Simulation summary

Sb6O15S2 (space group Ccc2), (010)-oriented surface, top layer O, then Sb by DFT-r2SCAN => unoccupied surface-state depth (Ec − Ess) 0.12 eV, mean tensile surface stress (τ11 + τ22)/2 0.1 N/m